Computed values

## La2GaTe (Cmcm)
Boltzmann equation in r2SCAN+rVV10 results
relative coherence contribution to the lattice thermal conductivity at 300 K (BTE, r2SCAN): 2.64 %
r2SCAN Boltzmann-equation mean phonon linewidth relative to frequency at 300 K: 1.60 %